First-principles data

crystal & system & method & remark & result \\
\hline
amorphous InGaZnO4 & O atom (bonded to 3 In and 1 Ga; 3.92 Å from the defect) at interstitial H (charge +1; as a hydroxyl; nearest metals Zn at 2.3 Å, Ga at 2.5 Å, Zn at 2.6 Å, Ga at 2.7 Å and Zn at 3.4 Å) & r2SCAN & such values missed their lab check; a learned potential made the glass & quadrupole coupling C_Q of ¹⁷O 3.53 MHz; field-gradient asymmetry η 0.10 \\
unimolecular decomposition of CrOBr2(g) to CrBr2(g) and O(g) & - & B2GP-PLYP-D3(BJ)//ωB97X-D3(BJ) & not checked against measurements; spin-contaminated & bond dissociation energy at 0 K 4.87 eV \\
β-Si3N4(0001) with 6.0 OH/nm² and 6.0 NH/nm² & reaction N-H* + Hf(NMe2)4 → N-Hf(NMe2)3* + HNMe2 (Hf(NMe2)4 = tetrakis(dimethylamido)hafnium) at a full inhibitor layer of bis(dimethylamino)dimethylsilane (bound by SiMe2(NMe2)2 + H* → SiC4H12N* + C2H7N; 2.0 per nm²), less one molecule per cell,, in-plane cell area 1.50 nm², pressure of the gas 10 Pa & transition-state theory on HSE06-D3(BJ)//r2SCAN+rVV10 & not checked against measurements; an unconfirmed saddle; other bonds change too; the slab has a lower form; with estimated vibrations & log10 of the net rate per site in s⁻¹, ignoring competing reactions (150 °C) -12.6; log10 of the net rate per site in s⁻¹, ignoring competing reactions (250 °C) -10.8; log10 of the net rate per site in s⁻¹, ignoring competing reactions (350 °C) -9.5 \\
Si(111), with one H on each top Si atom, then modified (added H: 1.7 per nm²) & recoil ejection of SiH from the surface, whole SiH group kicked along the outward surface normal, 3 Si–Si bonds to the surface, group's Si atom 1.50 Å below the topmost atom, 1.15 nm² cell, 0 K & PBEsol on r2SCAN geometries & the same calculation in r2SCAN missed its lab check on differences between elements' cohesive energies & frozen-atom removal energy (to take neutral SiH far away with every atom frozen) 7.14 eV \\